* As3Ga5N2 (space group I-4m2): B1WC theoretical band gap 0.8 eV
* Br3F (space group Cmc21): DD-r2SCANH theoretical smallest direct gap 4.262 eV